Formula, Case, Functional, Remark, "εa, dopant-induced strain along a with the cell relaxed [%]", Linear strain along b after variable-cell relaxation [%], Strain along the c axis if the cell were allowed to relax [%], Doping-induced linear strain coefficient β (ε = βN) [Å^3], Calculated lattice-strain component of ΔEg upon doping [eV]
MgZnO2 (Pmc21) with Ge on 3.12% of the Zn sites (6.6×10²⁰ cm⁻³), "ordered alloy, periodic array of neutral dopants, at the undoped r2SCAN lattice, site symmetry m", DFT-r2SCAN, "not checked against measurements; another form is close in energy, and other methods may prefer it", -0.054, 0.019, 0.421, 1.95, -0.019